DFT results

We ran r²SCAN on Sc2Mg3Zr [P4/mmm] and found that its site-averaged Sc spin moment (incl. induced contributions) is 0.18 μ_B and its site-averaged Zr spin moment (incl. induced contributions) is 0.09 μ_B. We ran r2SCAN+U on BaEuMgBi2 [Cmc21] and found that its site-averaged Eu spin moment (incl. induced contributions) is 6.96 μ_B. We ran r2SCAN+U on EuPtGe3 [I4mm] and found that its site-averaged Eu spin moment (incl. induced contributions) is 6.99 μ_B. We ran r2SCAN+U on Cr3 F12 Fr2 Li1 [#166] and found that its site-averaged Cr spin moment (incl. induced contributions) is 3 μ_B. We ran r2SCAN+U on Cr1 F3 [#227] and found that its site-averaged Cr spin moment (incl. induced contributions) is 3 μ_B. We ran r2SCAN+U on As2 Cr1 O8 Sr1 [#12] and found that its site-averaged Cr spin moment (incl. induced contributions) is 2 μ_B. We ran r2SCAN+rVV10 on C14H10CoN8O2 [#12] and found that its site-averaged Co spin moment (incl. induced contributions) is 3 μ_B. When Ca6BiO8 [Fm-3m] is calculated with r²SCAN, the site-averaged Bi spin moment (incl. induced contributions) is 0.18 μ_B. When F7 Li3 Ni2 [#36] is calculated with r2SCAN+U, the site-averaged Ni spin moment (incl. induced contributions) is 2 μ_B. When B2 TiCo is calculated with r²SCAN, the site-averaged Co spin moment (incl. induced contributions) is 0.89 μ_B. When Mn1 O6 Sr2 Te1 [#14] is calculated with r²SCAN, the site-averaged Mn spin moment (incl. induced contributions) is 4.95 μ_B. When Ba2InRuO6 [Fm-3m] is calculated with r²SCAN, the site-averaged Ru spin moment (incl. induced contributions) is 2.93 μ_B. When Cu1 O5 Ti2 [#15] is calculated with r2SCAN+U, the site-averaged Cu spin moment (incl. induced contributions) is 1 μ_B. We ran r²SCAN on Ni4 P2 Ti1 [#136] and found that its site-averaged Ti spin moment (incl. induced contributions) is 0.71 μ_B. When Ba1 Cl8 Li2 Tc1 [#2] is calculated with r2SCAN+rVV10, the site-averaged Tc spin moment (incl. induced contributions) is 3 μ_B. We ran r2SCAN+U+rVV10 on Cl8 Fe2 Hg1 [#12] and found that its site-averaged Fe spin moment (incl. induced contributions) is 5 μ_B.